DFT results

formula	theory	remark	rate constant k_hop(25 °C) per path, easiest direction [s⁻¹]	rate constant k_hop(100 °C) per path, easiest direction [s⁻¹]	rate constant k_hop(250 °C) per path, easiest direction [s⁻¹]	rate constant k_hop(400 °C) per path, easiest direction [s⁻¹]
isolated Mo adatom on Ru(0001) with 0.25 ML of Mo substituted into the surface layer	transition-state theory on PBEsol with r2SCAN+rVV10's prefactor	not checked against measurements; the added element's arrangement is assumed	0.00010	0.22	1400	170000
Ru monomer on a monolayer of Co strained pseudomorphically to Cu(100)	transition-state theory on RPBE with PBEsol's prefactor	not checked against measurements; the adatom is metastable, as it's lower once it enters or rearranges the surface; the added element's arrangement is assumed	2.2	580	340000	1.2e+07